Computed values

According to DD-PBE0 on HSE06 geometries, Al on B's site next to B on N's site in h-BN (space group P63/mmc) (at the measured lattice, charge -1, spin 1/2, about Cs symmetry, nucleus: B with 2 N at 1.46 Å and 1 B at 1.62 Å, 1.62 Å from the atom with the most spin, mean of 2 alike) has a ¹¹B Fermi contact term A$_{iso}$ of -18.7 MHz, a b(¹¹B) (A∥ = a + 2b) of 4.39 MHz, a ¹¹B quadrupolar coupling constant C$_{Q}$ of 4.34 MHz and a net spin within the atom's Voronoi cell of 0.047 electrons.